Calculated properties

ScPb$_2$TaO$_6$ (Pmm2), -1% uniaxial strain parallel to [100] / PBE / energy difference ΔE with respect to the unstrained lattice: 0.796 meV atom⁻¹ / σ$_{uniaxial}$ (tensile > 0): -1.787 GPa
ordered HgSe$_{0.5}$Te$_{0.5}$ (P3m1), +2.4% uniaxial strain parallel to [11$\bar{2}$0] / Stillinger-Weber (force field) / energy difference ΔE with respect to the unstrained lattice: 2.462 meV atom⁻¹ / σ$_{uniaxial}$ (tensile > 0): 1.056 GPa
K$_{10}$N$_3$I (P$\bar{6}$m2), +2.4% uniaxial strain parallel to [0001] / PBEsol / energy difference ΔE with respect to the unstrained lattice: 1.760 meV atom⁻¹ / σ$_{uniaxial}$ (tensile > 0): 0.579 GPa
ordered Ta$_{0.5}$Nb$_{0.5}$MnRu$_2$ (R$\bar{3}$m), biaxially strained by -3% in the (0001) plane / MACE-MPA-0 (machine-learned potential) / energy difference ΔE with respect to the unstrained lattice: 39.48 meV atom⁻¹ / average in-plane stress (tensile positive): -14.70 GPa
SiGe7 (P-43m), +1.6% biaxial strain in the (111) plane / PBEsol / energy difference ΔE with respect to the unstrained lattice: 5.838 meV atom⁻¹ / average in-plane stress (tensile positive): 2.441 GPa
ordered Sn$_{0.5}$GeSi$_{1.5}$N$_4$ (C2), under biaxial strain of -2.4% in the (001) plane, other dimensions fixed / r²SCAN / energy difference ΔE with respect to the unstrained lattice: 22.94 meV atom⁻¹ / average in-plane stress (tensile positive): -13.96 GPa
K2MnS2 (Ibam), +0.8% uniaxial strain along [100] / MACE-MPA-0+D3(BJ) (machine-learned potential) / energy difference ΔE with respect to the unstrained lattice: 0.104 meV atom⁻¹ / σ$_{uniaxial}$ (tensile > 0): 0.155 GPa
Co$_4$Hf$_4$Si$_7$ (I4/mmm), +1% uniaxial strain parallel to [001] / MACE-MPA-0 (machine-learned potential) / energy difference ΔE with respect to the unstrained lattice: 1.362 meV atom⁻¹ / σ$_{uniaxial}$ (tensile > 0): 3.132 GPa
IrCo3Si4 (R3), -1% biaxial strain in the (0001) plane / PBE / energy difference ΔE with respect to the unstrained lattice: 2.939 meV atom⁻¹ / average in-plane stress (tensile positive): -3.982 GPa
YLuSi2O7 (C2), +2.25% uniaxial strain along [010] / PBE / energy difference ΔE with respect to the unstrained lattice: 2.356 meV atom⁻¹ / σ$_{uniaxial}$ (tensile > 0): 2.620 GPa
NiCu$_5$ (C2/m), biaxially strained by -2% in the (001) plane / EAM (force field) / energy difference ΔE with respect to the unstrained lattice: 9.267 meV atom⁻¹ / average in-plane stress (tensile positive): -6.688 GPa
CHfSiO$_6$ (P1), biaxially strained by +3% in the (100) plane / PET-OMat-S+D3(BJ) (machine-learned potential) / energy difference ΔE with respect to the unstrained lattice: 15.34 meV atom⁻¹ / average in-plane stress (tensile positive): 6.377 GPa
H$_2$ZnSO$_5$ (P$\bar{1}$), biaxially strained by -3.6% in the (100) plane / PET-MAD-S 1.6 (machine-learned potential) (remark: doubtful) / energy difference ΔE with respect to the unstrained lattice: 17.94 meV atom⁻¹ / average in-plane stress (tensile positive): -5.298 GPa
ordered Ta$_{1.5}$Nb$_{1.5}$RuC$_2$ (P$\bar{3}$m1), -2% uniaxial strain parallel to [1$\bar{1}$00] / MACE-MPA-0 (machine-learned potential) / energy difference ΔE with respect to the unstrained lattice: 5.155 meV atom⁻¹ / σ$_{uniaxial}$ (tensile > 0): -6.230 GPa
ScInGaN3 (Imm2), +2.4% biaxial strain in the (001) plane / optB88-vdW / energy difference ΔE with respect to the unstrained lattice: 6.861 meV atom⁻¹ / average in-plane stress (tensile positive): 3.114 GPa
rock-salt YbSe (Fm-3m), +2% biaxial strain in the (001) plane / TPSS (remark: 4f levels left out) / energy difference ΔE with respect to the unstrained lattice: 8.517 meV atom⁻¹ / average in-plane stress (tensile positive): 2.499 GPa